Relaxed structures from a DFT study of the ligand transfer F* + AlCl(CH3)2 → Cl* + AlF(CH3)2, which hands Cl to a top Al atom (originally bonded to 6 F; already with 2 Cl in place of as many F) on α-AlF3(01-12) at its sixfold site

They can include metastable forms and reference structures, such as a clean host or a free molecule. Learned potentials proposed many of the starting structures, and made any amorphous part.

A slab (Al49C2Cl3F142H6), relaxed in r2SCAN+rVV10 with the first 56 atoms held:
202
Lattice="13.872 0 0 0.5614 13.8607 0 0 0 27.5" pbc="T T F"
F 6.68 0.451 6
F 13.616 0.451 6.001
F 3.353 3.916 6
F 10.285 3.914 6.001
F 6.958 7.379 6.001
F 13.898 7.383 6
F 3.633 10.847 6
F 10.57 10.849 6
F 1.965 0.369 7.363
F 8.901 0.369 7.363
F 3.991 1.794 7.396
F 10.927 1.794 7.397
F 5.574 3.834 7.363
F 12.509 3.834 7.362
F 0.663 5.26 7.395
F 7.6 5.259 7.396
F 2.246 7.3 7.363
F 9.181 7.299 7.362
F 4.272 8.725 7.396
F 11.207 8.725 7.395
F 5.854 10.765 7.363
F 12.791 10.765 7.363
F 0.944 12.19 7.396
F 7.88 12.19 7.396
Al 0.153 0.141 7.579
Al 7.089 0.141 7.579
Al 3.762 3.606 7.579
Al 10.697 3.606 7.58
Al 0.434 7.072 7.579
Al 7.37 7.071 7.579
Al 4.042 10.536 7.579
Al 10.978 10.537 7.579
Al 3.605 0.18 7.966
Al 10.541 0.18 7.967
Al 0.277 3.646 7.966
Al 7.214 3.645 7.967
Al 3.886 7.111 7.966
Al 10.822 7.111 7.965
Al 0.559 10.576 7.966
Al 7.494 10.576 7.966
F 6.93 1.913 8.076
F 13.866 1.913 8.076
F 2.002 3.298 8.083
F 8.938 3.297 8.086
F 3.603 5.378 8.076
F 10.539 5.378 8.075
F 5.611 6.763 8.085
F 12.546 6.763 8.082
F 7.211 8.843 8.075
F 14.147 8.843 8.077
F 2.283 10.227 8.084
F 9.219 10.228 8.083
F 3.883 12.308 8.076
F 10.819 12.308 8.077
F 5.891 13.693 8.084
F 12.827 13.693 8.084
F 4.14 3.334 9.416
F 11.061 3.357 9.439
F 0.812 6.802 9.418
F 7.746 6.808 9.423
F 4.425 10.265 9.419
F 11.345 10.273 9.439
F 8.033 13.73 9.414
F 1.067 13.752 9.468
F 3.297 0.616 9.608
F 10.261 0.578 9.621
F 6.895 4.084 9.607
F 13.839 4.053 9.615
F 3.573 7.538 9.615
F 10.512 7.536 9.619
F 7.187 11.009 9.613
F 14.12 10.997 9.616
F 5.471 0.613 10.868
F 0.676 2.001 10.927
F 7.599 2.02 10.859
F 2.13 4.055 10.859
F 9.057 4.082 10.902
F 4.27 5.481 10.882
F 11.213 5.487 10.885
F 5.735 7.536 10.881
F 12.669 7.532 10.884
F 0.954 8.938 10.869
F 7.882 8.954 10.874
F 2.419 10.99 10.87
F 9.35 10.998 10.916
F 4.585 12.408 10.861
F 11.497 12.398 10.904
F 12.402 0.59 11.023
Al 7.216 0.282 11.124
Al 3.872 3.739 11.128
Al 0.549 7.202 11.133
Al 7.488 7.213 11.139
Al 4.163 10.672 11.132
Al 0.298 0.265 11.233
Al 10.812 3.75 11.185
Al 11.104 10.665 11.17
Al 3.76 0.277 11.319
Al 0.411 3.737 11.349
Al 7.342 3.755 11.33
Al 4.021 7.212 11.35
Al 0.703 10.664 11.348
Al 7.628 10.682 11.341
Al 10.674 0.267 11.363
Al 10.959 7.203 11.364
F 3.503 2.033 11.621
F 10.382 2.031 11.562
F 5.586 3.42 11.587
F 12.536 3.409 11.607
F 7.085 5.518 11.609
F 14.035 5.506 11.595
F 2.27 6.885 11.61
F 9.201 6.892 11.615
F 3.774 8.977 11.62
F 10.709 8.97 11.639
F 12.822 10.334 11.615
F 5.876 10.351 11.605
F 7.37 12.449 11.608
F 14.334 12.413 11.637
F 2.601 13.777 11.608
F 9.478 13.804 11.593
F 6.956 0.748 12.88
F 3.57 4.19 12.871
F 10.55 4.246 12.91
F 7.19 7.69 12.877
F 14.115 7.662 12.867
F 10.811 11.124 12.938
F 3.865 11.16 12.875
F 4.219 0 13.039
F 0.132 0.673 12.986
F 0.842 3.51 13.05
F 7.676 3.455 13.038
F 4.415 6.934 13.068
F 11.335 6.929 13.092
F 1.121 10.362 13.056
F 7.986 10.412 13.06
F 11.494 13.743 13.105
F 11.219 2.131 13.876
F 12.945 11.041 14.331
F 2.247 0.661 14.423
F 5.71 4.126 14.397
F 12.684 4.096 14.409
F 0.984 5.609 14.376
F 7.843 5.613 14.374
F 2.407 7.577 14.416
F 4.559 9.079 14.387
F 6.007 11.052 14.44
F 1.26 12.492 14.393
F 8.223 12.561 14.377
Al 7.356 0.425 14.527
F 4.316 2.14 14.485
Al 3.981 3.9 14.519
Al 0.66 7.332 14.511
Al 7.589 7.349 14.525
F 9.333 7.539 14.483
F 11.534 9.013 14.482
Al 4.262 10.806 14.519
F 9.103 0.727 14.627
Al 10.953 3.771 14.609
Al 11.229 10.728 14.584
Al 0.496 0.383 14.749
Al 3.959 0.372 14.812
Al 10.932 0.636 14.805
F 9.226 3.527 14.931
Al 0.557 3.88 14.884
Al 7.473 3.874 14.861
Al 11.111 7.243 14.95
Al 4.164 7.337 14.906
Al 0.832 10.781 14.879
Al 7.783 10.789 14.884
F 12.615 0.136 14.959
F 0.278 2.121 15.049
F 9.547 10.38 15.007
F 5.721 0.056 15.097
F 7.128 2.062 15.112
F 2.38 3.543 15.102
F 3.848 5.539 15.135
F 5.96 7.023 15.098
F 12.922 6.96 15.102
F 0.519 8.975 15.092
F 7.435 8.999 15.128
F 2.651 10.487 15.118
F 4.159 12.474 15.134
F 10.793 5.459 15.174
Cl 11.061 12.493 15.991
F 3.752 0.762 16.516
Cl 11.103 2.165 16.522
F 0.324 4.33 16.472
F 7.203 4.259 16.459
F 10.844 7.68 16.532
F 3.889 7.775 16.486
F 0.461 11.1 16.466
F 7.545 11.266 16.461
Cl 0.825 0.04 17.009
H 1.948 3.266 17.806
Al 2.733 0.819 18.039
C 2.579 2.693 18.487
H 3.563 3.173 18.523
H 4.092 12.308 18.56
C 3.891 13.21 19.145
H 2.147 2.816 19.484
H 4.805 13.453 19.693
H 3.137 12.938 19.889

A slab (Al49C2Cl3F142H6), relaxed in r2SCAN+rVV10 with the first 56 atoms held:
202
Lattice="13.872 0 0 0.5614 13.8607 0 0 0 27.5" pbc="T T F"
F 6.68 0.451 6
F 13.616 0.451 6.001
F 3.353 3.916 6
F 10.285 3.914 6.001
F 6.958 7.379 6.001
F 13.898 7.383 6
F 3.633 10.847 6
F 10.57 10.849 6
F 1.965 0.369 7.363
F 8.901 0.369 7.363
F 3.991 1.794 7.396
F 10.927 1.794 7.397
F 5.574 3.834 7.363
F 12.509 3.834 7.362
F 0.663 5.26 7.395
F 7.6 5.259 7.396
F 2.246 7.3 7.363
F 9.181 7.299 7.362
F 4.272 8.725 7.396
F 11.207 8.725 7.395
F 5.854 10.765 7.363
F 12.791 10.765 7.363
F 0.944 12.19 7.396
F 7.88 12.19 7.396
Al 0.153 0.141 7.579
Al 7.089 0.141 7.579
Al 3.762 3.606 7.579
Al 10.697 3.606 7.58
Al 0.434 7.072 7.579
Al 7.37 7.071 7.579
Al 4.042 10.536 7.579
Al 10.978 10.537 7.579
Al 3.605 0.18 7.966
Al 10.541 0.18 7.967
Al 0.277 3.646 7.966
Al 7.214 3.645 7.967
Al 3.886 7.111 7.966
Al 10.822 7.111 7.965
Al 0.559 10.576 7.966
Al 7.494 10.576 7.966
F 6.93 1.913 8.076
F 13.866 1.913 8.076
F 2.002 3.298 8.083
F 8.938 3.297 8.086
F 3.603 5.378 8.076
F 10.539 5.378 8.075
F 5.611 6.763 8.085
F 12.546 6.763 8.082
F 7.211 8.843 8.075
F 14.147 8.843 8.077
F 2.283 10.227 8.084
F 9.219 10.228 8.083
F 3.883 12.308 8.076
F 10.819 12.308 8.077
F 5.891 13.693 8.084
F 12.827 13.693 8.084
F 4.137 3.338 9.417
F 11.06 3.358 9.438
F 0.81 6.799 9.418
F 7.748 6.81 9.423
F 4.426 10.264 9.418
F 11.348 10.271 9.441
F 8.029 13.731 9.415
F 1.062 13.749 9.468
F 3.307 0.604 9.615
F 10.264 0.58 9.619
F 6.898 4.085 9.607
F 13.84 4.054 9.616
F 3.571 7.539 9.614
F 10.514 7.54 9.62
F 7.194 11.007 9.614
F 14.106 11.007 9.608
F 5.471 0.612 10.883
F 0.671 1.999 10.931
F 7.601 2.022 10.857
F 2.126 4.061 10.864
F 9.057 4.083 10.908
F 4.269 5.485 10.878
F 11.213 5.489 10.881
F 5.736 7.539 10.88
F 12.67 7.533 10.888
F 0.95 8.937 10.852
F 7.887 8.953 10.875
F 2.417 10.986 10.862
F 9.358 10.998 10.928
F 4.584 12.404 10.871
F 11.504 12.395 10.904
F 12.401 0.584 11.022
Al 7.215 0.283 11.128
Al 3.87 3.739 11.133
Al 0.549 7.199 11.131
Al 7.488 7.212 11.14
Al 4.168 10.672 11.132
Al 0.298 0.264 11.231
Al 10.811 3.751 11.183
Al 11.108 10.665 11.17
Al 3.761 0.276 11.349
Al 7.34 3.754 11.333
Al 4.023 7.211 11.348
Al 0.702 10.663 11.314
Al 7.63 10.681 11.343
Al 10.672 0.268 11.36
Al 0.412 3.736 11.354
Al 10.958 7.202 11.364
F 3.492 2.038 11.614
F 10.383 2.032 11.562
F 5.585 3.422 11.585
F 12.535 3.41 11.605
F 7.085 5.52 11.607
F 14.033 5.509 11.604
F 2.268 6.89 11.612
F 9.202 6.894 11.617
F 3.772 8.976 11.615
F 10.714 8.971 11.645
F 5.88 10.345 11.606
F 12.828 10.331 11.617
F 7.373 12.445 11.61
F 14.335 12.403 11.64
F 2.592 13.772 11.603
F 9.481 13.796 11.579
F 6.985 0.748 12.879
F 3.576 4.212 12.87
F 10.56 4.254 12.909
F 7.191 7.687 12.88
F 14.117 7.68 12.869
F 3.858 11.135 12.874
F 0.114 0.652 12.986
F 7.666 3.46 13.042
F 1.108 10.338 13.031
F 10.854 11.129 12.951
F 0.836 3.501 13.055
F 4.418 6.949 13.07
F 11.334 6.926 13.094
F 8.001 10.404 13.057
F 11.48 13.745 13.105
F 4.757 13.855 13.055
F 11.226 2.135 13.872
F 2.213 0.63 14.403
F 4.313 2.148 14.381
F 5.713 4.135 14.445
F 12.689 4.098 14.417
F 0.991 5.605 14.367
F 7.842 5.613 14.371
F 2.401 7.595 14.402
F 4.57 9.084 14.418
F 12.973 11.009 14.449
F 6.024 11.058 14.419
F 1.229 12.458 14.428
F 8.252 12.549 14.375
Al 7.347 0.416 14.534
Al 3.981 3.881 14.518
Al 0.666 7.317 14.504
Al 7.585 7.344 14.53
F 9.335 7.536 14.5
F 11.543 9.009 14.465
Al 4.285 10.817 14.521
F 9.105 0.716 14.647
Al 10.96 3.774 14.605
Al 11.215 10.715 14.598
Al 0.489 0.383 14.75
Al 10.924 0.646 14.8
Al 0.868 10.738 14.792
F 12.599 0.116 14.938
Al 3.94 0.404 14.894
F 9.237 3.522 14.916
Al 0.568 3.87 14.897
Al 7.477 3.866 14.874
Al 11.111 7.238 14.948
Al 4.161 7.33 14.907
Al 7.784 10.791 14.879
F 9.546 10.356 15.007
F 5.732 0.026 15.062
F 0.258 2.113 15.06
F 7.135 2.061 15.114
F 2.377 3.537 15.099
F 3.834 5.54 15.12
F 5.955 7.022 15.113
F 12.931 6.968 15.1
F 0.525 8.979 15.124
F 7.431 8.996 15.122
F 2.638 10.459 15.074
F 4.14 12.455 15.12
F 10.798 5.461 15.183
Cl 11.063 12.47 16.006
F 3.771 0.825 16.493
Cl 11.107 2.151 16.522
F 0.328 4.344 16.475
F 7.271 4.272 16.474
F 10.878 7.705 16.53
F 3.841 7.773 16.482
F 0.604 11.077 16.503
F 7.556 11.252 16.46
Cl 0.783 0.118 17.029
H 3.898 11.859 17.535
H 3.288 10.193 17.705
Al 1.365 11.876 17.965
C 3.192 11.221 18.074
H 12.934 12.295 18.985
H 3.536 11.203 19.112
C 13.874 11.86 19.335
H 13.657 10.843 19.672
H 14.178 12.427 20.218

A slab (Al49C2Cl3F142H6), relaxed in r2SCAN+rVV10 with the first 56 atoms held:
202
Lattice="13.872 0 0 0.5614 13.8607 0 0 0 27.5" pbc="T T F"
F 6.68 0.451 6
F 13.616 0.451 6.001
F 3.353 3.916 6
F 10.285 3.914 6.001
F 6.958 7.379 6.001
F 13.898 7.383 6
F 3.633 10.847 6
F 10.57 10.849 6
F 1.965 0.369 7.363
F 8.901 0.369 7.363
F 3.991 1.794 7.396
F 10.927 1.794 7.397
F 5.574 3.834 7.363
F 12.509 3.834 7.362
F 0.663 5.26 7.395
F 7.6 5.259 7.396
F 2.246 7.3 7.363
F 9.181 7.299 7.362
F 4.272 8.725 7.396
F 11.207 8.725 7.395
F 5.854 10.765 7.363
F 12.791 10.765 7.363
F 0.944 12.19 7.396
F 7.88 12.19 7.396
Al 0.153 0.141 7.579
Al 7.089 0.141 7.579
Al 3.762 3.606 7.579
Al 10.697 3.606 7.58
Al 0.434 7.072 7.579
Al 7.37 7.071 7.579
Al 4.042 10.536 7.579
Al 10.978 10.537 7.579
Al 3.605 0.18 7.966
Al 10.541 0.18 7.967
Al 0.277 3.646 7.966
Al 7.214 3.645 7.967
Al 3.886 7.111 7.966
Al 10.822 7.111 7.965
Al 0.559 10.576 7.966
Al 7.494 10.576 7.966
F 6.93 1.913 8.076
F 13.866 1.913 8.076
F 2.002 3.298 8.083
F 8.938 3.297 8.086
F 3.603 5.378 8.076
F 10.539 5.378 8.075
F 5.611 6.763 8.085
F 12.546 6.763 8.082
F 7.211 8.843 8.075
F 14.147 8.843 8.077
F 2.283 10.227 8.084
F 9.219 10.228 8.083
F 3.883 12.308 8.076
F 10.819 12.308 8.077
F 5.891 13.693 8.084
F 12.827 13.693 8.084
F 11.075 3.35 9.43
F 4.127 3.355 9.445
F 0.809 6.807 9.427
F 7.749 6.819 9.418
F 4.418 10.263 9.417
F 11.342 10.267 9.441
F 1.087 13.73 9.416
F 8.01 13.755 9.453
F 3.307 0.619 9.61
F 10.233 0.581 9.612
F 6.882 4.074 9.597
F 13.863 4.074 9.618
F 3.573 7.526 9.618
F 10.513 7.537 9.619
F 7.194 10.984 9.62
F 14.112 10.996 9.616
F 5.471 0.614 10.937
F 12.387 0.587 10.897
F 0.679 2.013 10.867
F 7.609 2.016 10.938
F 2.141 4.076 10.93
F 9.07 4.08 10.868
F 4.277 5.486 10.916
F 11.222 5.482 10.876
F 12.671 7.53 10.887
F 5.734 7.552 10.89
F 0.946 8.945 10.893
F 7.886 8.946 10.914
F 2.405 10.996 10.873
F 9.347 10.984 10.931
F 4.557 12.409 10.852
F 11.503 12.388 10.893
Al 0.275 0.278 11.127
Al 0.548 7.202 11.145
Al 7.487 7.213 11.134
Al 4.157 10.674 11.13
Al 7.217 0.269 11.211
Al 3.885 3.743 11.187
Al 10.823 3.742 11.169
Al 11.098 10.661 11.172
Al 3.747 0.28 11.332
Al 10.673 0.259 11.343
Al 7.347 3.762 11.292
Al 0.694 10.676 11.35
Al 0.422 3.74 11.361
Al 4.018 7.216 11.356
Al 10.96 7.197 11.359
Al 7.621 10.677 11.364
F 3.486 2.038 11.624
F 10.397 2.025 11.561
F 5.608 3.417 11.603
F 12.548 3.398 11.594
F 7.075 5.526 11.56
F 14.032 5.505 11.622
F 2.265 6.89 11.619
F 9.203 6.879 11.61
F 3.758 8.978 11.609
F 10.714 8.963 11.645
F 5.867 10.341 11.606
F 12.817 10.341 11.625
F 7.36 12.422 11.613
F 14.318 12.44 11.614
F 2.551 13.806 11.584
F 9.503 13.773 11.593
F 13.842 0.753 12.856
F 3.653 4.192 12.949
F 10.586 4.235 12.898
F 7.188 7.614 12.898
F 14.107 7.667 12.884
F 3.857 11.134 12.869
F 10.81 11.123 12.945
F 7.035 0.618 12.977
F 7.726 3.632 12.997
F 4.687 13.815 13.027
F 0.825 3.458 13.076
F 11.347 6.921 13.086
F 4.402 6.962 13.08
F 1.092 10.42 13.073
F 7.967 10.416 13.093
F 11.571 13.741 13.084
F 11.289 2.117 13.867
F 2.141 0.66 14.294
F 4.293 2.132 14.32
F 12.722 4.069 14.433
F 0.969 5.608 14.404
F 9.331 7.54 14.422
F 2.382 7.6 14.44
F 4.541 9.083 14.415
F 12.932 11.046 14.375
F 1.222 12.561 14.448
Al 0.423 0.443 14.491
F 5.768 4.228 14.546
Al 0.644 7.336 14.53
F 11.528 9.01 14.493
Al 4.245 10.814 14.523
F 5.992 11.051 14.49
F 8.229 12.533 14.514
F 9.126 0.764 14.552
Al 10.994 3.752 14.596
Al 4.02 3.865 14.645
Al 7.586 7.37 14.555
Al 11.207 10.726 14.591
F 7.876 5.622 14.676
Al 3.876 0.382 14.821
Al 7.339 0.409 14.762
Al 10.91 0.633 14.788
F 7.021 2.163 14.827
Al 7.525 3.856 14.77
F 9.256 3.491 14.86
Al 0.589 3.867 14.928
Al 11.096 7.236 14.931
Al 4.141 7.342 14.911
Al 0.819 10.792 14.904
Al 7.769 10.804 14.939
F 5.621 0.037 15.01
F 12.64 0.168 15.027
F 9.544 10.366 15.036
F 2.368 3.532 15.116
F 10.798 5.44 15.149
F 3.812 5.559 15.131
F 5.947 7.03 15.106
F 12.905 6.967 15.122
F 0.487 8.991 15.119
F 2.616 10.474 15.099
F 4.07 12.457 15.096
F 0.313 2.055 15.162
F 7.435 8.994 15.151
Cl 11.048 12.517 15.978
F 3.528 0.781 16.406
H 4.603 2.671 16.367
Cl 11.096 2.201 16.509
F 0.322 4.311 16.51
F 10.773 7.639 16.514
F 3.887 7.757 16.505
F 0.503 11.198 16.486
F 7.528 11.154 16.547
F 7.497 3.885 16.553
Cl 7.509 0.683 17.114
H 4.878 4.347 17.075
C 4.865 3.264 17.249
Al 6.704 2.781 17.774
H 4.066 3.05 17.957
H 8.603 2.978 19.449
C 7.514 3.052 19.502
H 7.27 4.036 19.912
H 7.178 2.308 20.229

A slab (Al48Cl3F141), relaxed in r2SCAN+rVV10 with the first 56 atoms held:
192
Lattice="13.872 0 0 0.5614 13.8607 0 0 0 27.5" pbc="T T F"
F 6.68 0.451 6
F 13.616 0.451 6.001
F 3.353 3.916 6
F 10.285 3.914 6.001
F 6.958 7.379 6.001
F 13.898 7.383 6
F 3.633 10.847 6
F 10.57 10.849 6
F 1.965 0.369 7.363
F 8.901 0.369 7.363
F 3.991 1.794 7.396
F 10.927 1.794 7.397
F 5.574 3.834 7.363
F 12.509 3.834 7.362
F 0.663 5.26 7.395
F 7.6 5.259 7.396
F 2.246 7.3 7.363
F 9.181 7.299 7.362
F 4.272 8.725 7.396
F 11.207 8.725 7.395
F 5.854 10.765 7.363
F 12.791 10.765 7.363
F 0.944 12.19 7.396
F 7.88 12.19 7.396
Al 0.153 0.141 7.579
Al 7.089 0.141 7.579
Al 3.762 3.606 7.579
Al 10.697 3.606 7.58
Al 0.434 7.072 7.579
Al 7.37 7.071 7.579
Al 4.042 10.536 7.579
Al 10.978 10.537 7.579
Al 3.605 0.18 7.966
Al 10.541 0.18 7.967
Al 0.277 3.646 7.966
Al 7.214 3.645 7.967
Al 3.886 7.111 7.966
Al 10.822 7.111 7.965
Al 0.559 10.576 7.966
Al 7.494 10.576 7.966
F 6.93 1.913 8.076
F 13.866 1.913 8.076
F 2.002 3.298 8.083
F 8.938 3.297 8.086
F 3.603 5.378 8.076
F 10.539 5.378 8.075
F 5.611 6.763 8.085
F 12.546 6.763 8.082
F 7.211 8.843 8.075
F 14.147 8.843 8.077
F 2.283 10.227 8.084
F 9.219 10.228 8.083
F 3.883 12.308 8.076
F 10.819 12.308 8.077
F 5.891 13.693 8.084
F 12.827 13.693 8.084
F 4.135 3.338 9.419
F 11.063 3.355 9.439
F 0.81 6.806 9.426
F 7.748 6.808 9.423
F 4.422 10.268 9.42
F 11.347 10.27 9.44
F 1.088 13.729 9.423
F 8.029 13.731 9.42
F 3.299 0.605 9.615
F 10.234 0.577 9.616
F 6.905 4.081 9.609
F 13.844 4.069 9.615
F 3.573 7.537 9.615
F 10.519 7.534 9.622
F 7.191 11.008 9.613
F 14.119 10.997 9.618
F 5.465 0.607 10.885
F 12.392 0.583 10.921
F 0.678 2.008 10.866
F 7.604 2.017 10.861
F 2.13 4.061 10.876
F 9.065 4.076 10.918
F 4.274 5.484 10.88
F 11.221 5.483 10.887
F 5.738 7.536 10.881
F 12.675 7.529 10.895
F 0.952 8.943 10.888
F 7.887 8.951 10.874
F 2.414 10.994 10.876
F 9.355 10.996 10.919
F 4.566 12.411 10.873
F 11.495 12.395 10.899
Al 0.284 0.273 11.137
Al 7.214 0.281 11.134
Al 3.877 3.741 11.135
Al 0.553 7.2 11.145
Al 7.491 7.21 11.141
Al 4.164 10.672 11.135
Al 10.82 3.746 11.186
Al 11.104 10.663 11.171
Al 3.754 0.278 11.349
Al 7.345 3.75 11.335
Al 7.63 10.679 11.343
Al 10.673 0.264 11.352
Al 0.418 3.736 11.354
Al 4.025 7.212 11.351
Al 10.963 7.199 11.368
Al 0.702 10.671 11.352
F 3.491 2.039 11.616
F 10.399 2.024 11.567
F 5.589 3.418 11.585
F 12.547 3.396 11.601
F 7.09 5.515 11.606
F 14.041 5.501 11.618
F 2.273 6.885 11.614
F 9.206 6.889 11.615
F 3.773 8.976 11.615
F 10.716 8.968 11.643
F 5.878 10.349 11.601
F 12.823 10.344 11.621
F 7.375 12.444 11.61
F 14.329 12.436 11.619
F 2.565 13.804 11.607
F 9.484 13.802 11.607
F 6.958 0.747 12.883
F 13.882 0.754 12.87
F 3.583 4.205 12.873
F 10.589 4.237 12.916
F 7.195 7.686 12.876
F 14.122 7.662 12.884
F 3.867 11.142 12.873
F 10.829 11.126 12.945
F 7.669 3.45 13.042
F 0.827 3.456 13.068
F 4.416 6.944 13.071
F 11.343 6.926 13.095
F 1.098 10.404 13.071
F 8 10.406 13.058
F 11.555 13.743 13.094
F 4.734 13.855 13.061
F 11.25 2.115 13.882
F 2.178 0.623 14.383
F 4.303 2.138 14.393
F 5.722 4.117 14.443
F 0.971 5.594 14.394
F 7.85 5.607 14.358
F 2.404 7.574 14.427
F 4.563 9.078 14.415
F 6.02 11.048 14.423
F 12.955 11.044 14.388
F 1.236 12.541 14.398
F 8.23 12.555 14.383
Al 0.448 0.426 14.508
Al 7.342 0.42 14.535
Al 3.992 3.877 14.521
F 12.711 4.036 14.455
Al 0.665 7.327 14.529
Al 7.593 7.339 14.526
F 9.341 7.529 14.48
F 11.543 9.012 14.483
Al 4.277 10.811 14.521
F 9.107 0.723 14.58
Al 10.968 3.757 14.619
Al 11.223 10.721 14.592
Al 10.926 0.627 14.808
Al 3.929 0.392 14.9
F 9.243 3.517 14.907
Al 0.585 3.858 14.928
Al 7.487 3.867 14.874
Al 4.168 7.326 14.915
Al 0.843 10.791 14.911
Al 7.783 10.786 14.884
F 12.655 0.152 15.012
Al 11.112 7.237 14.953
F 9.551 10.369 15.011
F 5.719 0.053 15.089
F 7.148 2.06 15.129
F 2.383 3.534 15.098
F 3.846 5.528 15.122
F 5.965 7.013 15.101
F 12.928 6.969 15.118
F 0.521 8.991 15.113
F 7.441 8.99 15.12
F 2.642 10.48 15.076
F 4.148 12.454 15.131
F 0.331 2.045 15.16
F 10.821 5.447 15.172
Cl 11.039 12.51 15.974
F 3.633 0.82 16.477
Cl 11.079 2.143 16.527
F 0.344 4.3 16.51
F 7.279 4.284 16.47
F 10.84 7.676 16.533
F 3.881 7.752 16.495
F 7.553 11.247 16.463
Cl 0.508 11.335 16.953

A slab (Al48Cl3F141), relaxed in r2SCAN+rVV10 with the first 56 atoms held:
192
Lattice="13.872 0 0 0.5614 13.8607 0 0 0 27.5" pbc="T T F"
F 6.68 0.451 6
F 13.616 0.451 6.001
F 3.353 3.916 6
F 10.285 3.914 6.001
F 6.958 7.379 6.001
F 13.898 7.383 6
F 3.633 10.847 6
F 10.57 10.849 6
F 1.965 0.369 7.363
F 8.901 0.369 7.363
F 3.991 1.794 7.396
F 10.927 1.794 7.397
F 5.574 3.834 7.363
F 12.509 3.834 7.362
F 0.663 5.26 7.395
F 7.6 5.259 7.396
F 2.246 7.3 7.363
F 9.181 7.299 7.362
F 4.272 8.725 7.396
F 11.207 8.725 7.395
F 5.854 10.765 7.363
F 12.791 10.765 7.363
F 0.944 12.19 7.396
F 7.88 12.19 7.396
Al 0.153 0.141 7.579
Al 7.089 0.141 7.579
Al 3.762 3.606 7.579
Al 10.697 3.606 7.58
Al 0.434 7.072 7.579
Al 7.37 7.071 7.579
Al 4.042 10.536 7.579
Al 10.978 10.537 7.579
Al 3.605 0.18 7.966
Al 10.541 0.18 7.967
Al 0.277 3.646 7.966
Al 7.214 3.645 7.967
Al 3.886 7.111 7.966
Al 10.822 7.111 7.965
Al 0.559 10.576 7.966
Al 7.494 10.576 7.966
F 6.93 1.913 8.076
F 13.866 1.913 8.076
F 2.002 3.298 8.083
F 8.938 3.297 8.086
F 3.603 5.378 8.076
F 10.539 5.378 8.075
F 5.611 6.763 8.085
F 12.546 6.763 8.082
F 7.211 8.843 8.075
F 14.147 8.843 8.077
F 2.283 10.227 8.084
F 9.219 10.228 8.083
F 3.883 12.308 8.076
F 10.819 12.308 8.077
F 5.891 13.693 8.084
F 12.827 13.693 8.084
F 4.136 3.338 9.419
F 11.063 3.355 9.439
F 0.81 6.806 9.426
F 7.749 6.808 9.423
F 4.422 10.268 9.42
F 11.347 10.27 9.44
F 1.088 13.729 9.423
F 8.029 13.731 9.42
F 3.299 0.605 9.615
F 10.234 0.577 9.616
F 6.905 4.081 9.609
F 13.844 4.069 9.615
F 3.573 7.537 9.615
F 10.519 7.534 9.622
F 7.191 11.008 9.613
F 14.119 10.997 9.618
F 5.466 0.607 10.885
F 12.392 0.583 10.922
F 0.679 2.008 10.866
F 7.604 2.017 10.86
F 2.13 4.061 10.877
F 9.066 4.076 10.918
F 4.274 5.484 10.88
F 11.221 5.483 10.887
F 5.738 7.536 10.88
F 12.675 7.529 10.895
F 0.952 8.943 10.888
F 7.887 8.951 10.874
F 2.414 10.994 10.876
F 9.355 10.996 10.919
F 4.566 12.411 10.873
F 11.495 12.395 10.899
Al 0.284 0.274 11.138
Al 7.214 0.281 11.134
Al 3.877 3.741 11.135
Al 0.553 7.2 11.145
Al 7.491 7.211 11.14
Al 4.164 10.673 11.135
Al 10.821 3.746 11.186
Al 11.104 10.663 11.171
Al 3.754 0.279 11.349
Al 7.345 3.75 11.335
Al 7.63 10.679 11.343
Al 10.673 0.264 11.352
Al 0.418 3.736 11.354
Al 4.025 7.212 11.351
Al 10.963 7.199 11.368
Al 0.702 10.672 11.351
F 3.492 2.039 11.616
F 10.399 2.024 11.566
F 5.589 3.418 11.585
F 12.547 3.396 11.6
F 7.09 5.515 11.606
F 14.041 5.501 11.618
F 2.273 6.885 11.614
F 9.206 6.889 11.615
F 3.773 8.976 11.615
F 10.716 8.968 11.643
F 5.878 10.349 11.601
F 12.823 10.344 11.621
F 7.375 12.444 11.611
F 14.329 12.436 11.619
F 2.565 13.804 11.607
F 9.484 13.802 11.607
F 6.958 0.748 12.883
F 13.883 0.754 12.87
F 3.584 4.205 12.873
F 10.59 4.236 12.915
F 7.194 7.686 12.876
F 14.122 7.662 12.884
F 3.866 11.143 12.873
F 10.829 11.126 12.945
F 7.669 3.45 13.042
F 0.827 3.456 13.068
F 4.416 6.945 13.071
F 11.345 6.927 13.095
F 1.098 10.404 13.071
F 8 10.406 13.058
F 11.555 13.743 13.094
F 4.734 13.855 13.061
F 11.251 2.115 13.882
F 2.178 0.622 14.386
F 4.304 2.138 14.392
F 5.723 4.118 14.443
F 0.97 5.595 14.394
F 7.85 5.607 14.358
F 2.403 7.573 14.427
F 4.563 9.078 14.416
F 6.02 11.047 14.421
F 12.954 11.044 14.387
F 1.236 12.541 14.398
F 8.231 12.555 14.382
Al 0.448 0.426 14.508
Al 7.343 0.421 14.535
Al 3.993 3.877 14.521
F 12.711 4.036 14.456
Al 0.665 7.327 14.529
Al 7.593 7.34 14.526
F 9.34 7.53 14.476
F 11.542 9.012 14.486
Al 4.277 10.812 14.521
F 9.108 0.723 14.58
Al 10.968 3.756 14.618
Al 11.223 10.722 14.592
Al 10.927 0.627 14.808
Al 3.93 0.392 14.9
F 9.244 3.517 14.907
Al 0.586 3.857 14.928
Al 7.488 3.868 14.874
Al 4.168 7.326 14.915
Al 0.842 10.791 14.91
Al 7.783 10.786 14.883
F 12.655 0.152 15.012
Al 11.111 7.237 14.953
F 9.55 10.37 15.012
F 5.72 0.052 15.088
F 7.149 2.06 15.129
F 2.384 3.533 15.097
F 3.847 5.528 15.122
F 5.965 7.013 15.101
F 12.927 6.97 15.12
F 0.521 8.991 15.113
F 7.441 8.99 15.12
F 2.642 10.481 15.077
F 4.148 12.454 15.132
F 0.331 2.044 15.16
F 10.821 5.447 15.17
Cl 11.039 12.51 15.974
F 3.637 0.822 16.478
Cl 11.079 2.142 16.527
F 0.347 4.3 16.511
F 7.281 4.286 16.47
F 10.834 7.672 16.532
F 3.881 7.751 16.495
F 7.55 11.247 16.463
Cl 0.502 11.333 16.953
